AgCaSeI (R-3m, no. 166) by DD-PBE0 -> theoretical smallest direct gap 2.881 eV
Cd2Pb2SeTe3 (R3m) by r2SCAN meta-GGA -> theoretical smallest direct gap 1.436 eV
SnHf2S3Se3 (P3m1, no. 156), -1.5% isotropic strain within the (0001) plane by HSE06+D3(BJ) -> theoretical smallest direct gap 1.928 eV, energy relative to the unstrained cell 5.668 meV/atom, mean in-plane stress, positive in tension -2.692 GPa
ordered Hg0.75Mg0.25Se (R3m, no. 160) by CAM-B3LYP -> theoretical smallest direct gap 2.815 eV
ordered InP0.8Sb0.2 (Cm, no. 8) by PBEsol+D3(BJ) -> theoretical smallest direct gap 0.189 eV
Pt3HfS3Se5 (Pm, no. 6) by HISS -> theoretical smallest direct gap 1.423 eV
Li3PSe4 (P-43m) by HSE06 hybrid DFT -> theoretical smallest direct gap 3.260 eV
ordered CdS0.5Se0.5 (R3m, no. 160), -3% isotropic strain within the (0001) plane by r2SCAN meta-GGA -> theoretical smallest direct gap 1.037 eV
AlIn2P2As (I-4m2, no. 119) by RS-DDH -> theoretical smallest direct gap 1.446 eV
Hf2ZrTiO8 (Cmm2) by DFT-LDA -> theoretical smallest direct gap 2.509 eV
lead(IV) sulfide (Fd-3m, no. 227) by DD-RSH-CAM -> theoretical smallest direct gap 1.442 eV
Na3MoO3F3 (R3), -4.5% biaxial strain in the (0001) plane, other dimensions held by r2SCAN0 -> theoretical smallest direct gap 6.932 eV
SnZrHfSe6 (R3, no. 146) by HISS+SOC -> theoretical smallest direct gap 1.473 eV
Ca2MgPAs (Cmc21) by HSE06 hybrid DFT -> theoretical smallest direct gap 2.265 eV
GaTlF6 (R-3, no. 148) by DFT-LDA -> theoretical smallest direct gap 3.068 eV
orthorhombic indium vanadate, under uniaxial strain of +1.6% in the [100] direction, other dimensions fixed by HSE06 hybrid DFT -> theoretical smallest direct gap 4.662 eV